Computed values

Ti2NbN3 (space group P-3m1), +1.6% biaxial strain in the (0001) plane
functional: DFT-PBEsol
strain normal to the (0001) plane: -1.328 %